DFT results

formula  space group  system  lab value  method  remark  net magnetic moment [μB/atom]
Cu2MnGeS2Te2  Fmm2  -  -  PBEsol  -  0.57
MnFeZn4  P4/mmm  +1.6% axial strain in the [100] direction  -  HISS  -  1.19
Co2Ag3  R-3m  -  -  LDA  -  0.68
TaPd2Ni  P4/mmm  -3.6% biaxial strain parallel to (001), zero out-of-plane strain  -  WC  -  0.00
Cr2MoFe  R-3m  -  -  PBEsol  -  0.00
Ba3Ti2S6  I4/mmm  -  -  rev-vdW-DF2  -  0.04
Fe2NiPb  F-43m  -  -  r2SCAN  -  1.44
ScPdCoGa  F-43m  -  -  PBEsol+SOC  not the ground state  0.22
MoPbO2  C2/m  -  -  LDA  -  0.00
HfV3N2  Amm2  at the lattice parameters of HfZr3N2  -  AM05  -  0.09
hcp Co  P63/mmc  +4.5% shear strain between [1-100] and [0001]  unstrained Co (P63/mmc): saturation moment per atom 1.72 μB (extrapolated to 0 K)  HSE06  doubtful: it relaxed to a cell whose proportions differ from the given one's by over 8%  1.92
Fe4Ir  I4/m  +3% uniaxial strain along [110]  -  HISS  -  2.65
MoSi5Sn6  P3m1  -  -  r2SCAN+D3(BJ)  -  0.17
HfV2S4Se2  P-3m1  on the lattice of TiV2S4Se2  -  rVV10+SOC  -  0.20
CuC4N2H4Cl2  C2/m  at 6 GPa  -  vdW-DF  -  0.08
MoRuIrO6  P3m1  -1% biaxial strain in the (0001) plane  -  revTPSS  -  0.21
V3ZrS5Te3  P3m1  -  -  r2SCAN  -  0.29
CaMn2P2  P-3m1  -  -  PBEsol  -  0.66
WPt2Ni  P4/mmm  -  -  PBEsol  -  0.16
LuMn2O6  P-31m  -  -  HSE06  -  0.56
CrAl  Cmcm  -  -  LDA  -  0.00
TaVMoCu  F-43m  -  -  PBEsol  -  0.05
KGdTe2  R-3m  -0.8% axial strain in the [0001] direction  -  TASK  -  1.75
GdLiO2  R-3m  -  -  HSE06  -  1.75
Fe5W3  R32  -  -  PBEsol  -  0.77
TiMoCo6  P4/mmm  at the lattice parameters of TiMoRu6  -  PBEsol+SOC  doubtful  0.46
HfAuCoZn  F-43m  -  -  PBEsol+SOC  not the ground state  0.23
Nb2Co  I4/mmm  -  -  r2SCAN  -  0.43
ScFeO3  Amm2  at the lattice parameters of TiFeO3  -  HSE06  -  1.00
A15 V3Au  Pm-3n  on the lattice of V3Ga  -  HSE06  -  0.60
MnFe2Co3  P4/mmm  -2.4% biaxial strain in the (110) plane  -  HISS  -  2.39
MnCo4Ga3  R-3m  -3.6% biaxial strain parallel to (0001)  -  PBEsol+SOC  -  0.56